Computed values

crystal & system & method & remark & N-N distance in the transition state (breaking bond) [Å] & magnitude of the transition state's imaginary frequency (rigid slab) [cm-1] & net Bader charge on the adsorbate in the transition state [e] & zero-point correction to the forward barrier [eV] \\
\hline
decomposition of surface-bound NH2N to surface-bound NH2 and nitrogen adatom on Pt(111) & - & rev-vdW-DF2 & - & 2.29 & 306 & -0.55 & -0.08 \\
loss of one N atom from adsorbed N2O to the Rh(111) surface, leaving NO* and N*, at a chlorine precoverage of 6.0 atoms per nm² & surface cell area 1.01 nm² & rev-vdW-DF2 & the barrier may be too high, as the path starts above the reactants' lowest state & 1.86 & 30 & -0.52 & -0.06 \\